Simulation summary

1. regular C-C bond with an additional N near the polar 4H-SiC/SiO<sub>2</sub> interface (model 4), 1.1 Å inside 4H-SiC from interface 1, SiO<sub>2</sub>/4H-SiC on the (0001) Si face: TASK (remark: one site in one model; one charge is only metastable; the defect moves or rebonds away from this site; the same calculation in HSE06 missed its lab check) transition level above valence band of 4H-SiC (+3/+2) -0.95 eV